DFT results

At the DFT (r2SCAN) level, SrPdO3 (Cmcm) shows a calculated density of 6.55 g/cm³, an E_hull (compound itself excluded from the hull) of 23 meV per atom and a cohesive energy of the solid of 4.48 eV per atom.
According to DFT (LDA), Zr3Si2 (P4/mbm) has a formation energy of -1.0 eV per atom. As measured, it has a formation enthalpy of -385 kJ/mol (298 K).
At the hybrid DFT (HSE06) level, LaScSe3 (Pnma) shows a theoretical minimum direct energy gap of 2.24 eV and a theoretical SOC-corrected band gap of 2.11 eV.
According to DFT (r2SCAN), ZrHfBr8 (P2) has a magnetic moment of 0.0 Bohr magnetons per atom.
According to r2SCAN+rVV10, the (230) surface of Zn2SnSiN4 (Pc) (remark: may be polar) has an E_surf of 2.1 J/m².
At the DFT (r2SCAN) level, GeSiO4 (C2221) shows a bulk modulus B_0 of 19 GPa.
At the DFT (r2SCAN) level, the (331) surface of NiGaGe (F-43m) (no spin) shows an E_surf of 1.2 J/m².
At the r2SCAN+rVV10 level, Al4Tb3PrCa4Te16 (P-1) shows a formation energy of -1.3 eV per atom.
According to r2SCAN+rVV10, sodium indate (R-3m) has a formation energy of -1.9 eV per atom.
According to rev-vdW-DF2, MoTiTe (P4/nmm) has a magnetic moment of 0.0 Bohr magnetons per atom.
According to DFT (r2SCAN), the NbAg8P7N16 (101) surface (C2) has an E_surf of 1.6 J/m².
At the DFT (r2SCAN) level, the (001) surface of Ba2Ac2GeSe2S (Pmma) shows an E_vac − E_F of 2.2 eV.